Cu6ZnFe2Ge3S12 (I-4) by r2SCAN => formation energy -0.51 eV per atom
Pd3Te4 (C2/m, no. 12) by r2SCAN+rVV10 => formation energy -0.35 eV per atom
Ti4CO (Imma, no. 74) by r2SCAN => formation energy -1.31 eV per atom
La3Ca2N4 (C2/m, no. 12) by LDA => formation energy -1.33 eV per atom
Sr2Bi4Ti5O18 (P1) by r2SCAN+rVV10 => formation energy -2.76 eV per atom
ilmenite-type BiNaO3 by HSE06+D3 => formation energy -1.18 eV per atom
GaY5Te4 (I4/m, no. 87) by r2SCAN+rVV10 => formation energy -1.46 eV per atom
Bi3Au3Ba (Pmmn, no. 59) by PBEsol => formation energy -0.36 eV per atom
TlSbF6 (R-3, no. 148) by r2SCAN+rVV10 => formation energy -2.50 eV per atom
TaHf4N5 (I4/m, no. 87) by r2SCAN => formation energy -1.71 eV per atom
Pd2SrGe2 (I4/mmm, no. 139) by r2SCAN => formation energy -0.73 eV per atom
Ti4SiN2 (Cmcm) by r2SCAN => formation energy -1.43 eV per atom
Zr2Cd3 (I4/mmm) by r2SCAN => formation energy -0.11 eV per atom
GaPt12Mn3 (P4/mmm, no. 123) by r2SCAN => formation energy -0.50 eV per atom
Zn3Te2Se (Cc, no. 9) by r2SCAN+rVV10 => formation energy -0.62 eV per atom
MgIr2Si2 (I4/mmm) by r2SCAN => formation energy -0.70 eV per atom
RuBaO4 (P2_1/c, no. 14) by r2SCAN => formation energy -1.81 eV per atom
Ti4S (P2/c) by r2SCAN => formation energy -0.56 eV per atom
InZnPd (Cmcm, no. 63) by r2SCAN+rVV10 => formation energy -0.45 eV per atom
As (Pm-3m, no. 221) by r2SCAN+rVV10 => formation energy 0.13 eV per atom [expt.: As (γ, yellow, cubic): formation enthalpy = 3.5 kcal/mol (298 K)]
PbFCl-type BaBrF by r2SCAN => formation energy -3.44 eV per atom
Mn3Fe3(PO4)4 (P21) by r2SCAN => formation energy -2.13 eV per atom
WSi (P2_13, no. 198) by r2SCAN => formation energy -0.16 eV per atom
Fe2DyGe2 (I4/mmm, no. 139) by r2SCAN => formation energy -0.48 eV per atom